{"compound": "LaTaON2", "space_group": "Pmc2_1, #26", "method": "r2SCAN", "cohesive energy with spin-orbit coupling [eV/atom]": 6.99}
{"compound": "RhIr5Al6", "space_group": "Cmmm, #65", "method": "r2SCAN", "permittivity at 633 nm (ε1)": 1.3, "permittivity at 633 nm (ε2)": 15}
{"compound": "Ca2RhCu3", "space_group": "R-3m, #166", "method": "r2SCAN", "plasma frequency [eV]": 4.07, "rms Fermi velocity [×10⁵ m/s]": 5.83, "resistivity times mean free path [×10⁻¹⁶ Ω m²]": 18.0, "lowest plasma frequency [eV]": 4.05, "highest plasma frequency [eV]": 4.10, "resistivity times mean free path along best axis [×10⁻¹⁶ Ω m²]": 17.2}
{"compound": "PrNi2In", "space_group": "Pmma, #51", "method": "r2SCAN", "interband ε2 (3 eV)": 11, "interband ε2 (5 eV)": 6.3}
{"compound": "Pd13Au3", "space_group": "Amm2, #38", "method": "r2SCAN", "resistivity times mean free path along worst axis [×10⁻¹⁶ Ω m²]": 10.1, "spin polarisation of current [%]": 16}
{"compound": "Sr2Ti6O11N2", "space_group": "Cm, #8", "method": "r2SCAN", "formation energy [eV/atom]": -3.08}
{"compound": "Y3ScS6", "space_group": "Pnnm", "method": "r2SCAN", "hole mass (along b) [m_e]": 0.34, "hole mass (along c) [m_e]": 1.2, "hole mass (along a) [m_e]": 1.3}
{"compound": "MnHfTiO6", "space_group": "P42nm", "method": "r²SCAN+U", "mean Bader basin volume (Mn) [Å³]": 6.8, "mean Bader basin volume (Hf) [Å³]": 9.8, "mean Bader basin volume (Ti) [Å³]": 6.9, "mean Bader basin volume (O) [Å³]": 12.2}
{"compound": "Ca2LaAu3", "space_group": "Cmmm, #65", "method": "r2SCAN", "elastic constant (C11) [GPa]": 92.8, "elastic constant (C12) [GPa]": 45.3, "elastic constant (C13) [GPa]": 48.0, "elastic constant (C22) [GPa]": 93.1, "elastic constant (C23) [GPa]": 45.9, "elastic constant (C33) [GPa]": 87.8}
{"compound": "ordered FeTe1.5Se0.5", "space_group": "Pm, #6", "method": "r2SCAN", "elastic constant (C46) [GPa]": -1.3}
{"compound": "TeS2", "space_group": "P-3m1, #164", "method": "r²SCAN+rVV10", "electron density of states mass [m_e]": 0.21, "effective density of conduction states at 300 K [per cm³]": 2.3e+18, "distance to the next conduction band [eV]": 0.87, "hole mass [m_e]": 0.55, "hole density of states mass [m_e]": 1.0, "effective density of valence states at 300 K [per cm³]": 2.5e+19}
{"compound": "YCuZnP2", "space_group": "P3m1, #156", "method": "r²SCAN shifted to the HSE06 gap", "refractive index at 589 nm (across c)": 4.95, "refractive index at 589 nm (along c)": 5.08}
{"compound": "Y6PtSb2", "space_group": "P-62m, #189", "method": "r²SCAN+rVV10", "magnetic moment [μB/atom]": 0.48}
{"compound": "SrInMoF6", "space_group": "P-31c", "method": "r²SCAN+U", "quadrupole coupling size (In) [MHz]": 23.8, "highest NQR line (In) [MHz]": 3.97, "field gradient Vzz (Mo) [×10²¹ V/m²]": 2.39, "field gradient's asymmetry (Mo)": 0.00, "quadrupole coupling size (Mo) [MHz]": 1.27, "highest NQR line (Mo) [MHz]": 0.381}
{"compound": "Mg2PdSn", "space_group": "Pmmn, #59", "method": "r2SCAN", "plasma frequency [eV]": 5.18, "rms Fermi velocity [×10⁵ m/s]": 9.19, "resistivity times mean free path [×10⁻¹⁶ Ω m²]": 17.7, "lowest plasma frequency [eV]": 4.12, "highest plasma frequency [eV]": 5.98, "resistivity times mean free path along best axis [×10⁻¹⁶ Ω m²]": 13.6}
{"compound": "Hf2Fe5GeB2", "space_group": "P4/mbm, #127", "method": "r2SCAN", "site moments (Hf) [μB]": -0.07, "site moments (B) [μB]": -0.04}